thermal ALD of Ir on Ir(211) from Ir(acac)(CO)2, then O2, doses: 10 Pa for 2 s then 100 Pa for 10 s, with 5 s purges, acac: acetylacetonate; a mean-field microkinetic model on optB88-vdW//rev-vdW-DF2 (worse than guessing on published processes) (remark: this model missed its lab check; every site acts as a step edge in the model; the precursor already loosens a ligand as it lands; the model has no sink for the precursor's carbon, so any that stays limits growth; no sign that the precursor is stable); highest temperature of the ALD window, scanned from 50 to 400 °C: 275 °C
plasma-free ALD of Rh on Rh(111) with (C5H4Et)Rh(CO)2 pulsed first, O$_{3}$ second and H$_{2}$ third, doses: 10 Pa for 2 s then 100 Pa for 10 s then 100 Pa for 10 s, with 5 s purges; a mean-field microkinetic model on r²SCAN+rVV10//rev-vdW-DF2 (worse than guessing on published processes) (remark: this model missed its lab check; depends on steps whose barriers are unknown; the model has no sink for the precursor's carbon, so any that stays limits growth; no sign that the precursor is stable; the slab's lower magnetic state isn't used); highest temperature of the ALD window, scanned from 50 to 400 °C: 400 °C
thermal ALD of Ru on Ru(0001) from Ru(EtCp)(dmpd), then O2, then H2, doses: 10 Pa for 2 s then 100 Pa for 10 s then 100 Pa for 10 s, with 5 s purges, dmpd: 2,4-dimethylpentadienyl; a mean-field microkinetic model on rev-vdW-DF2 (worse than guessing on published processes) (remark: this model missed its lab check; the model has no sink for the precursor's carbon, so any that stays limits growth; no sign that the precursor is stable; rests on which adsorbates are assumed to crowd each other; the precursor may go on decomposing, so the real window may end far lower; the film may be impure); highest temperature of the ALD window, scanned from 50 to 400 °C: 400 °C